First-principles data

compound & system & method & remark & result \\
\hline
Ge (Fd-3m) with Ga on 1.56% of the Ge sites (6.8×10²⁰ cm⁻³) & periodic array of neutral dopants, at the undoped r2SCAN lattice, no spin-orbit coupling, conduction band edge taken at L & LAK on r²SCAN geometries & not checked against measurements & energy of the VBM above the Fermi level for the undoped host at the same hole concentration, assuming rigid bands 0.322 eV; DOS(E$_F$) of the pristine host under equivalent rigid-band hole doping 3.5e+21 per eV per cm³ \\
Ga-doped SiGe (F-43m, 7.3×10²⁰ cm⁻³, 3.12% of Ge sites substituted) & chemically ordered alloy, periodic neutral impurities, r2SCAN lattice of the undoped host, spin-orbit coupling neglected & HSE06 on r²SCAN geometries & not checked against measurements & energy of the VBM above the Fermi level for the undoped host at the same hole concentration, assuming rigid bands 0.291 eV; DOS(E$_F$) of the pristine host under equivalent rigid-band hole doping 4e+21 per eV per cm³ \\
SiGe (F-43m) with Al on 0.926% of the Ge sites (2.2×10²⁰ cm⁻³) & ordered alloy, periodic array of neutral dopants, at the undoped r2SCAN lattice, no spin-orbit coupling & LAK on r²SCAN geometries & not checked against measurements & penetration of the Fermi level into the valence band 0.129 eV; E$_C$ − E$_F$ 1.216 eV \\
2H-MoS$_2$:Ta (P63/mmc, [Ta] = 3.7×10²⁰ cm⁻³, 2% of Mo sites) & non-SOC calculation, bulk layered phase, ordered array of charge-neutral dopants, undoped lattice constants from r2SCAN+rVV10 & TASK on r²SCAN+rVV10 geometries & not checked against measurements & distance of E$_F$ below the VB edge (undoped host, equal number of holes, jellium countercharge) 0.252 eV \\
2H-MoTe$_2$:Ta (P63/mmc, [Ta] = 4.1×10²⁰ cm⁻³, 3.12% of Mo sites) & non-SOC calculation, bulk layered phase, ordered array of charge-neutral dopants, undoped lattice constants from r2SCAN+rVV10 & TASK on r²SCAN+rVV10 geometries & not checked against measurements; the sampled k-points may miss some valleys & penetration of the Fermi level into the valence band 0.079 eV; E$_C$ − E$_F$ 1.140 eV \\
B-doped SiGe (F-43m, 8.7×10²⁰ cm⁻³, 3.7% of Ge sites substituted) & chemically ordered alloy, periodic neutral impurities, r2SCAN lattice of the undoped host, spin-orbit coupling neglected & HSE06 on r²SCAN geometries & not checked against measurements & distance of E$_F$ below the VB edge (undoped host, equal number of holes, jellium countercharge) 0.334 eV \\
Si-doped GaAs (F-43m, 8.1×10²⁰ cm⁻³, 3.7% of As sites substituted) & periodically doped with neutral impurities, r2SCAN cell parameters from before doping, excluding SOC & HSE06 on r²SCAN geometries & not checked against measurements & distance of E$_F$ below the VB edge (undoped host, equal number of holes, jellium countercharge) 0.264 eV \\
Si-doped InP (F-43m, 6.1×10²⁰ cm⁻³, 3.12% of P sites substituted) & ordered neutral dopants, r2SCAN+rVV10 lattice parameters of the pristine host, spin-orbit coupling neglected & TASK on r²SCAN geometries & not checked against measurements & penetration of the Fermi level into the valence band 0.160 eV; E$_C$ − E$_F$ 1.901 eV \\
Cd-doped InP (F-43m, 7.3×10²⁰ cm⁻³, 3.7% of In sites substituted) & ordered neutral dopants, r2SCAN+rVV10 lattice parameters of the pristine host, spin-orbit coupling neglected & HSE06 on r²SCAN geometries & not checked against measurements & penetration of the Fermi level into the valence band 0.208 eV; E$_C$ − E$_F$ 1.550 eV \\
diamond-cubic Ge (Fd-3m) with 3.12% of its atoms replaced by Al (1.4×10²¹ cm⁻³) & periodic charge-neutral doping, pristine r2SCAN lattice constants, SOC not included, using the L-valley conduction band edge & DFT (r2SCAN) & not checked against measurements & penetration of the Fermi level into the valence band 0.471 eV; E$_C$ − E$_F$ 0.925 eV \\
Si-doped InP (F-43m, 7.3×10²⁰ cm⁻³, 3.7% of P sites substituted) & ordered neutral dopants, r2SCAN+rVV10 lattice parameters of the pristine host, spin-orbit coupling neglected & LAK on r²SCAN geometries & not checked against measurements & penetration of the Fermi level into the valence band 0.178 eV; E$_C$ − E$_F$ 1.649 eV \\
Si$_3$Ge in the P-4m2 structure with 6.25% substitution of Ge by In (7.5×10²⁰ cm⁻³) & chemically ordered alloy, periodic neutral impurities, r2SCAN lattice of the undoped host, spin-orbit coupling neglected & HSE06 on r²SCAN geometries & not checked against measurements & penetration of the Fermi level into the valence band 0.268 eV; E$_C$ − E$_F$ 1.034 eV \\